Computed values

1. Mn₄O₅(OH)₃ (P1): r2SCAN+U site magnetic moment (max.) 3.40 Bohr magnetons, min(E_non-FM) − EFM 14 meV per magnetic atom
2. Mn₃SiSe₅ (P2₁): r2SCAN+rVV10 site magnetic moment (max.) 4.39 Bohr magnetons, μ_0M_s 0.00 T, min(E_non-FM) − EFM -111 meV per magnetic atom